Calculated properties

We ran harmonic transition-state theory on RPBE//rev-vdW-DF2 on the reaction MoH2Cp2* → MoHCp2* + H* on Mo(110) precovered with 6.8 O per nm² (1.75 nm² cell) (remark: may be too fast, as any rise to the separated fragments isn't counted) and found that its log10 of the reaction probability per collision from the gas (300 °C, if the layer doesn't block it) is 0.0.
When Si2H6* dissociation into SiH3SiH2* and H* on Si-terminated TaSi2(10-12) with 7.9 preadsorbed Br atoms per nm² (1.53 nm² cell) is calculated with harmonic transition-state theory on r2SCAN+rVV10//rev-vdW-DF2 (remark: the same calculation in rev-vdW-DF2 missed its lab check on clean surfaces' barriers; the layer has a lower arrangement that the search missed; the saddle has no imaginary mode on a rigid slab; the surface itself rearranges; the layer rearranges into a higher form than its reference, and a lower one may exist; may include a further rebuilding of the surface; DFT didn't follow the whole path), the log10 of the reaction probability per collision from the gas (300 °C, if the layer doesn't block it) is -11.0.